Simulation summary

| crystal | system | theory | remark | result |
|---|---|---|---|---|
| a free-standing (001) film of 6 cation layers cut from tetragonal (P42/nmc) Hf0.5Zr0.5O2 | indexed on a 3.6 × 3.6 × 5.2 Å cell, Hf and Zr in alternate planes, at +1.5% biaxial strain, bare | r²SCAN+rVV10 | not checked against measurements; it may have no barrier to the lower form; only metastable | layer-averaged cation Bader charge (cation layer 1 from the surface, mean of top and bottom) 2.59 e; layer-averaged cation Bader charge (cation layer 2 from the surface, mean of top and bottom) 2.66 e; layer-averaged cation Bader charge (cation layer 3 from the surface, mean of top and bottom) 2.67 e |
| substrate-free alpha-Al2O3 film (R-3c corundum) with (10-10) orientation and 12 layers of cations | orientation given for a 4.8 × 4.8 × 13.0 Å bulk cell, top and bottom each with 2 × (O exchanged for 2 F) per 62 Å² | r²SCAN+rVV10 | not checked against measurements | layer-averaged cation Bader charge (cation layer 1 from the surface, mean of top and bottom) 2.51 e; layer-averaged cation Bader charge (cation layer 2 from the surface, mean of top and bottom) 2.52 e; layer-averaged cation Bader charge (cation layer 3 from the surface, mean of top and bottom) 2.52 e; layer-averaged cation Bader charge (cation layer 4 from the surface, mean of top and bottom) 2.52 e; layer-averaged cation Bader charge (cation layer 5 from the surface, mean of top and bottom) 2.52 e; layer-averaged cation Bader charge (cation layer 6 from the surface, mean of top and bottom) 2.52 e |
| unsupported w-ZnO(0001) film (P6_3mc, 6 cation layers) | 2×2 supercell, 1 F⁻ adsorbed on the positive surface and as many H⁺ on the negative surface per 36 Å² cell | r²SCAN+rVV10 | not checked against measurements | mean cation q_Bader (cation layer 1 from the +P face) 1.27 e; mean cation q_Bader (cation layer 2 from the +P face) 1.26 e; mean cation q_Bader (cation layer 3 from the +P face) 1.27 e; mean cation q_Bader (cation layer 4 from the +P face) 1.27 e; mean cation q_Bader (cation layer 5 from the +P face) 1.27 e; mean cation q_Bader (cation layer 6 from the +P face) 1.29 e |
| a free-standing (001) film of 2 cation layers cut from tetragonal (P42/nmc) HfO2 | indexed on a 3.6 × 3.6 × 5.2 Å cell, with 2 H2O taken up on each face per 25 Å² cell | r²SCAN+rVV10 | not checked against measurements; it may have no barrier to the lower form; sensitive to the arrangement of H; only metastable | avg. cation Bader charge, cation layer no. 1 from higher-vacuum-level surface 2.69 e; avg. cation Bader charge, cation layer no. 2 from higher-vacuum-level surface 2.66 e |
| freestanding rutile-type GeO2 (P42/mnm) nanosheet with (001) faces and a thickness of 10 cation layers | (2×2) surface cell of 78 Å², 4 H2O adsorbed per side | r²SCAN+rVV10 | not checked against measurements | layer-averaged cation Bader charge (cation layer 1 from the surface, mean of top and bottom) 2.51 e; layer-averaged cation Bader charge (cation layer 2 from the surface, mean of top and bottom) 2.59 e; layer-averaged cation Bader charge (cation layer 3 from the surface, mean of top and bottom) 2.59 e; layer-averaged cation Bader charge (cation layer 4 from the surface, mean of top and bottom) 2.59 e; layer-averaged cation Bader charge (cation layer 5 from the surface, mean of top and bottom) 2.59 e |